First-principles data

## diamond(100)-(2×1), with one H on each dimer atom, etch step (*C)2(*CH)CH + CH3(g) → (*C)2(*CH)C• + CH4(g) (CH3• taking H), 1.01 nm² cell
HSE06-D3(BJ)//r2SCAN+rVV10 with a ωB97M-V cluster correction results
remark: not checked against measurements
ΔE_ads prior to reaction (< 0 when bound): -0.11 eV
ΣE(isolated products) − ΣE(isolated reactants): -0.04 eV
reaction energy from separated reactants to adsorbed products: -0.18 eV
energy required to desorb the volatile reaction product: 0.14 eV

## hydroxylated monoclinic-phase HfO2 (-111), OH site density 2.3 per nm² terminal plus 2.3 per nm² bridging, reaction O-H* + WCl5 → O-WCl4* + HCl (first ligand exchange), 1.31 nm² cell
HSE06-D3(BJ)//r2SCAN+rVV10 results
remark: not checked against measurements; other bonds change too
adsorption energy of the reactant before it reacts (negative values mean binding): -3.68 eV

## hydroxylated m-ZrO2(-111) slab carrying 4.5 bridging OH groups per square nanometre, reaction O-Ti(NMe2)3* + H2O → O-Ti(NMe2)2(OH)* + HNMe2 (co-reactant's ligand exchange; following O-H* + Ti(NMe2)4 → O-Ti(NMe2)3* + HNMe2; the grafted Ti is bonded to two O of the surface), 1.33 nm² cell
r2SCAN+rVV10 results
remark: not checked against measurements
ΔE_ads of the pre-reaction complex (negative when bound): -1.20 eV
final-state energy with the by-product desorbed, referenced to the isolated reactants: -0.59 eV
reaction energy at the best site found, after byproduct desorption and relative to the separated reactants: -0.86 eV
reaction energy from isolated reactants to adsorbed products (before desorption): -0.50 eV

## clean InP (001) 2×4 mixed-dimer structure, reaction SbH3(g) → SbH2* + H* (dissociative adsorption; SbH2 goes to the In atom and H to the P atom) at the two atoms of one dimer (bare In and bare P), 2.77 nm² cell
r2SCAN+rVV10 results
remark: not checked against measurements
ΔE_ads of the pre-reaction complex (negative when bound): -0.54 eV
energy change on forming the product from the separated reactants: -1.26 eV

## bare (0001)-oriented α-Al2O3 surface, etch step PF3(g) → F (on 1 Al) + PF2 (on 1 Al and 1 O), with the surface's Al-O parted (PF3 breaking its P-F bond), 1.37 nm² cell
HSE06-D3(BJ)//r2SCAN+rVV10 results
remark: not checked against measurements
ΔE_ads prior to reaction (< 0 when bound): -0.78 eV
energy of reaction (infinitely separated reactants to product): -1.91 eV

## hydroxylated hexagonal-phase La2O3 (0001) (OH coverage = 10.0 nm⁻²), reaction O-Zr(NEtMe)3* + H2O → O-Zr(NEtMe)2(OH)* + HNEtMe (co-reactant's ligand exchange; following O-H* + Zr(NEtMe)4 → O-Zr(NEtMe)3* + HNEtMe; the grafted Zr is bonded to one O and one OH of the surface), 1.20 nm² cell
RPBE//r2SCAN+rVV10 results
remark: not checked against measurements
adsorption energy of the reactant before it reacts (negative values mean binding): -0.25 eV
energy change on going from the separated reactants to the separated products: -0.73 eV
reaction energy from separated reactants to adsorbed products, before desorption: -0.80 eV
energy cost of desorbing the gaseous product from the surface: 0.07 eV

## clean GaAs (110) facet, reaction AsH3(g) → AsH2* + H* (dissociative adsorption; AsH2 goes to the Ga atom and H to the As atom) at two top atoms that face each other across a trough (bare Ga and bare As), 1.35 nm² cell
rev-vdW-DF2//r2SCAN+rVV10 results
remark: not checked against measurements
adsorption energy of the reactant before it reacts (negative values mean binding): -0.50 eV
E_rxn (product vs. separated reactants): -0.32 eV

## dried amorphous SiO2, with strained, exposed Si and 1.4 free OH per nm², reaction O-H* + WF6 → O-WF5* + HF (first ligand exchange), 1.45 nm² cell
RPBE//r2SCAN+rVV10 results
remark: not checked against measurements; may bind too strongly, as part of the slab is held; one patch of a glass that a learned potential made
ΔE_ads of the pre-reaction complex (negative when bound): 0.38 eV

## bare rutile TiO2(110), reaction H2O → OH* + H* (dissociative adsorption), 1.15 nm² cell
HSE06-D3(BJ)//r2SCAN+rVV10 results
remark: not checked against measurements; sensitive to the slab's thickness
adsorption energy of the reactant before it reacts (negative values mean binding): -1.06 eV
E_rxn (product vs. separated reactants): -1.22 eV

## β-Si3N4(10-10) with 4.5 NH2 and 4.5 NH per nm², etch step (*N)3Si(NH2) + HCl(g) → (*N)3SiCl + NH3(g) (HCl replacing NH2), 1.32 nm² cell
HSE06-D3(BJ)//r2SCAN+rVV10 with a ωB97M-V cluster correction results
remark: not checked against measurements; a proton is already shared or passed in the adsorbed state
ΔE_ads prior to reaction (< 0 when bound): -1.47 eV

## Cu(100) surface, no adsorbates or surface termination groups, reaction NH3 → NH2* + H* (dissociative adsorption), 1.01 nm² cell
RPBE//r2SCAN+rVV10 results
remark: not checked against measurements
adsorption energy of the reactant before it reacts (negative values mean binding): -0.30 eV
E_rxn (product vs. separated reactants): 0.27 eV
reaction energy relative to the separated reactants, product at the best site found: 0.21 eV

## fivefold site on the (01-12) surface of GaF3, ligand transfer F* + Al(C2H5)3 → C2H5* + AlF(C2H5)2, which hands C2H5 to a top Ga atom (originally bonded to 5 F), 2.01 nm² cell
rev-vdW-DF2//r2SCAN+rVV10 results
remark: not checked against measurements
ΔE_ads before reaction (negative if bound): -2.51 eV
energy change of reaction, separated reactants to products after desorption: -0.80 eV
reaction energy from the separated reactants to the adsorbed products, before desorption: -2.56 eV
desorption energy of the gaseous reaction product: 1.76 eV
reaction energy from the separated reactants to the separated products, in the surface's lowest form found: -0.90 eV

## H-terminated Si(110) (one H per surface Si atom), etch step (*Si)(*SiH)SiI2 + HI(g) → (*Si)SiI3 + *SiH2 (HI breaking the Si-Si chain bond; once the site has reacted with 1 HI), 1.25 nm² cell
HSE06-D3(BJ)//r2SCAN+rVV10 results
remark: not checked against measurements
ΔE_ads prior to reaction (< 0 when bound): -0.35 eV

## Si0.5Ge0.5(100)-(2×1) slab with every dimer atom bonded to a single F, etch step (*Ge)2(*SiF)GeF + HF(g) → (*Ge)2GeF2 + *SiHF (HF breaking the Ge-Si dimer bond), 1.22 nm² cell
HSE06-D3(BJ)//r2SCAN+rVV10 results
remark: not checked against measurements; one random arrangement of the alloy
ΔE_ads before reaction (negative if bound): -0.47 eV

## hydroxylated rutile SnO2(110), with 4.7 terminal OH and 4.7 bridging OH per nm², reaction OH* + EtOH → OEt* + H2O (surface group's replacement), 1.29 nm² cell
HSE06-D3(BJ)//r2SCAN+rVV10 results
remark: not checked against measurements; sensitive to the slab's thickness
adsorption energy of the reactant before it reacts (negative values mean binding): -0.75 eV
energy change on going from the separated reactants to the separated products: 0.03 eV
E(separated products, best site found) − E(separated reactants): -0.08 eV
reaction energy from separated reactants to adsorbed products, before desorption: -0.56 eV
energy cost of desorbing the gaseous product from the surface: 0.59 eV

## 4H-SiC(0001) surface with each topmost Si atom terminated by one H atom, etch step (*C)3Si• + NF3(g) → (*C)3SiF + NF2(g) (the dangling bond taking F from NF3), 0.98 nm² cell
RPBE//r2SCAN+rVV10 results
remark: not checked against measurements; on the hexagonally stacked one of this polytype's two terraces
ΔE_ads prior to reaction (< 0 when bound): 0.05 eV
ΣE(isolated products) − ΣE(isolated reactants): -3.66 eV
reaction energy from separated reactants to adsorbed products: -3.60 eV
energy required to desorb the volatile reaction product: -0.06 eV

## otherwise adsorbate-free InN(10-10) surface, reaction Al(CH3)3(g) + NH2* → NH(Al(CH3)2)* + CH4(g) (exchange with a surface group; the two bonds swap partners) at a surface In atom, a neighbouring N bears H, 1.61 nm² cell
r2SCAN+rVV10 results
remark: not checked against measurements; the surface rearranged as it relaxed
adsorption energy of the reactant before it reacts (negative values mean binding): -2.81 eV
energy change on going from the separated reactants to the separated products: -2.57 eV
reaction energy from separated reactants to adsorbed products, before desorption: -2.85 eV
energy cost of desorbing the gaseous product from the surface: 0.28 eV

## clean AlN(0001) slab with Al adatoms in 2×2 periodicity, reaction Si2H6(g) → SiH3* + SiH3* (dissociative adsorption; SiH3 goes to the Al adatom and SiH3 to the Al rest atom) at an adatom and the nearest rest atom (bare Al and bare Al), 1.00 nm² cell
HSE06-D3(BJ)//r2SCAN+rVV10 results
remark: not checked against measurements
ΔE_ads of the pre-reaction complex (negative when bound): -1.21 eV

## Mo2N(001) (β phase, bare surface), etch step CF4(g) → CF3 (on 3 Mo) + F (on 1 Mo) (CF4 breaking its C-F bond), 1.44 nm² cell
r2SCAN+rVV10 results
remark: not checked against measurements; r2SCAN+rVV10's magnetism here may be an artefact; the surface is metastable, as it has a lower form
ΔE_ads before reaction (negative if bound): -0.29 eV
product energy with respect to the separated reactants: -2.70 eV

## (SH + H)/Ge(100)-(2×1) (one pair on each dimer, every SH on the same side of the row), etch step (*Ge)2(*GeH)Ge(SH) + HCl(g) → (*Ge)2(*GeH)GeCl + H2S(g) (HCl replacing SH), at the Ge that starts bonded to S at 2.27, Ge at 2.45, Ge at 2.46 and Ge at 2.51 Å, whose 2.27 Å bond breaks, 1.28 nm² cell
rev-vdW-DF2//r2SCAN+rVV10 results
remark: not checked against measurements
ΔE_ads prior to reaction (< 0 when bound): -0.37 eV
ΣE(isolated products) − ΣE(isolated reactants): -0.16 eV
reaction energy from separated reactants to adsorbed products: -0.37 eV
energy required to desorb the volatile reaction product: 0.21 eV

## HfF4(100) surface, ligand transfer F* + AlCl(CH3)2 → Cl* + AlF(CH3)2, which hands Cl to a top Hf atom (originally bonded to 6 F; already with 1 Cl in place of as many F), 1.52 nm² cell
r2SCAN+rVV10 results
remark: not checked against measurements
ΔE_ads before reaction (negative if bound): -1.84 eV
energy change of reaction, separated reactants to products after desorption: 0.32 eV
reaction energy from the separated reactants to the adsorbed products, before desorption: -1.36 eV
desorption energy of the gaseous reaction product: 1.67 eV

## clean rutile GeO2(110) surface, etch step COF2(g) → COF (on 1 O) + F (on 1 Ge) (COF2 breaking its C-F bond), 1.07 nm² cell
rev-vdW-DF2//r2SCAN+rVV10 results
remark: not checked against measurements; sensitive to the slab's thickness
ΔE_ads prior to reaction (< 0 when bound): -0.62 eV
energy of reaction (infinitely separated reactants to product): -1.34 eV

## clean GaP(110), reaction SbH3(g) → SbH2* + H* (dissociative adsorption; SbH2 goes to the Ga atom and H to the P atom) at two bonded surface atoms (bare Ga and bare P), 1.25 nm² cell
r2SCAN+rVV10 results
remark: not checked against measurements
ΔE_ads of the pre-reaction complex (negative when bound): -0.73 eV
energy change on forming the product from the separated reactants: -1.14 eV

## Co(0001) at zero adsorbate coverage, etch step SF6(g) → F (on 3 Co) + SF5 (on 2 Co), where the SF5 is held only through its F, with no bond from its S to the surface (SF6 breaking its S-F bond), 0.84 nm² cell
r2SCAN+rVV10 results
remark: not checked against measurements
ΔE_ads before reaction (negative if bound): -0.28 eV
product energy with respect to the separated reactants: -2.66 eV

## a-InGaZnO4 (6.9 OH/nm²), reaction O-H* + InCl3 → O-InCl2* + HCl (first ligand exchange), 1.16 nm² cell
HSE06-D3(BJ)//r2SCAN+rVV10 results
remark: not checked against measurements; a more strongly bound state lies off this path; one patch of a glass that a learned potential made; the gas binds more strongly elsewhere, from where a barrier would be higher
ΔE_ads of the pre-reaction complex (negative when bound): -2.31 eV

## fluorinated bixbyite In2O3(111), with 3.4 F per nm², ligand transfer F* + Si(CH3)4 → CH3* + SiF(CH3)3, which hands CH3 to a top In atom (originally bonded to 3 O and 3 F), 1.78 nm² cell
rev-vdW-DF2//r2SCAN+rVV10 results
remark: not checked against measurements; the reagent may bind far more strongly at the surface's O
ΔE_ads before reaction (negative if bound): -0.29 eV

## clean InAs(001)-β2(2×4), reaction PH3(g) → PH2* + H* (dissociative adsorption) at the two atoms of one dimer (bare As and bare As), the dimer is a top one, 2.96 nm² cell
rev-vdW-DF2//r2SCAN+rVV10 results
remark: not checked against measurements
adsorption energy of the reactant before it reacts (negative values mean binding): -0.50 eV
E_rxn (product vs. separated reactants): 0.18 eV

## NiCl2(10-14) surface, ligand transfer Cl* + Zn(CH3)2 → CH3* + ZnCl(CH3), which hands CH3 to a top Ni atom (originally bonded to 5 Cl), 1.44 nm² cell
r2SCAN+rVV10 results
remark: not checked against measurements
ΔE_ads before reaction (negative if bound): -0.71 eV
reaction energy from the separated reactants to the separated products, in the surface's lowest form found: 0.80 eV

## LaF3(0001) surface, ligand transfer F* + SiBr(CH3)3 → Br* + SiF(CH3)3, which hands Br to a top La atom (originally bonded to 9 F), 1.33 nm² cell
r2SCAN+rVV10 results
remark: not checked against measurements
ΔE_ads before reaction (negative if bound): -0.64 eV
energy change of reaction, separated reactants to products after desorption: -0.65 eV
reaction energy from the separated reactants to the adsorbed products, before desorption: -0.37 eV

## adsorbate-free GaN(10-10) with one Mg incorporated in the top layer at the closest like site not bonded to the reaction center, reaction Ga(CH3)3(g) → Ga(CH3)2* + CH3* (dissociative adsorption; Ga(CH3)2 goes to the N atom and CH3 to the Ga atom) at two bonded surface atoms (bare Ga and bare N), 1.32 nm² cell
RPBE//r2SCAN+rVV10 results
remark: not checked against measurements
adsorption energy of the reactant before it reacts (negative values mean binding): -0.43 eV
E_rxn (product vs. separated reactants): -1.08 eV

## CoCl2(10-14) with one added CoCl2 unit, ligand transfer Cl* + Hacac → acac* + HCl, which hands acac to the added Co atom (originally bonded to 4 Cl), 1.49 nm² cell
r2SCAN+rVV10 results
remark: not checked against measurements
ΔE_ads before reaction (negative if bound): -1.55 eV
energy change of reaction, separated reactants to products after desorption: -0.78 eV
reaction energy from the separated reactants to the adsorbed products, before desorption: -1.09 eV
desorption energy of the gaseous reaction product: 0.31 eV

## bare cubic TaN(100), distorted, etch step CH3F(g) → CH3 (on 1 Ta) + F (on 1 Ta) (CH3F breaking its C-F bond), 1.54 nm² cell
RPBE//r2SCAN+rVV10 results
remark: not checked against measurements; its electronic state is in doubt; the ideal slab's distortion is peculiar to this cell
ΔE_ads before reaction (negative if bound): 0.40 eV
product energy with respect to the separated reactants: -2.33 eV